DFT results

Within LDA, SnFBr (No. 12) (at 8 GPa) (remark: without LO-TO splitting) is found to have a maximum zone-center phonon frequency (no LO-TO splitting) of 286 1/cm.
Fr2PbCl4 (I4/mmm) was studied in rMS-RPBEl, where its ΔHf equals -1.6 eV per atom.